Simulation summary

Task: estimate the MACE-MPA-0 (machine-learned potential) result for IrCaKH$_{6}$ [F$\bar{4}$3m, #216].
Answer: average volume per atom 12.1 Å³/atom

Task: estimate the OFR2 result for ZnHgCa$_{2}$S$_{4}$ [R3m, #160].
Answer: average volume per atom 26.1 Å³/atom

Task: estimate the MS-PBEl result for Cu$_{3}$Mg$_{3}$S$_{4}$Te$_{2}$ [P3m1, #156] (pressurized to 2 GPa).
Answer: average volume per atom 22.1 Å³/atom

Q: What does DFT-PBEsol give for LiCaAs [I4/mmm, #139]?
A: The average volume per atom is 21.2 Å³/atom.

Q: What does DFT-PBEsol give for Al$_{2}$In$_{2}$N$_{3}$P [C2, #5]?
A: The average volume per atom is 14.7 Å³/atom.

Q: What does DFT-r2SCAN give for VHfSi$_{2}$O$_{7}$ [C2, #5] (pressurized to 3 GPa)?
A: The average volume per atom is 11.4 Å³/atom.

Task: estimate the DFT-PBEsol result for Al$_{4}$P$_{3}$Sb [I$\bar{4}$2m, #121].
Answer: average volume per atom 22.3 Å³/atom

Task: estimate the vdW-DF-C09 result for AlZnCuTi [Pmmm, #47].
Answer: average volume per atom 14.0 Å³/atom

Q: What does r2SCAN+rVV10 give for spinel Ga$_{2}$CdO$_{4}$ [Fd$\bar{3}$m, #227]?
A: The average volume per atom is 11.3 Å³/atom.

Q: What does DFT-r2SCAN give for ZnCu$_{2}$Pd$_{2}$ [I4/mmm, #139]?
A: The average volume per atom is 13.1 Å³/atom.

Task: estimate the r2SCAN+SOC result for Ti$_{5}$WN$_{3}$ [P3m1, #156].
Answer: average volume per atom 12.3 Å³/atom

Task: estimate the DFT-HSE06 result for Cu₂Ga₂SeSTe₂ [C2].
Answer: average volume per atom 23.9 Å³/atom